trigonal HfTi3Zn2 (space group P-3m1, #164) (cell parameters taken from HfTi3Al2) was studied in DFT (PBEsol), where its total magnetic moment per atom equals 0.2 μ_B/atom.
Within DFT-LDA, cubic RhCo7 (space group Fm-3m, #225) is found to have a total magnetic moment per atom of 1.5 μ_B/atom.
Within HSE06 hybrid DFT, monoclinic CoCu2Ni (space group C2/m, #12) is found to have a total magnetic moment per atom of 0.7 μ_B/atom.
cubic Gd3ScS (space group Pm-3m, #221) was studied in r2SCAN meta-GGA, where its total magnetic moment per atom equals 4.9 μ_B/atom.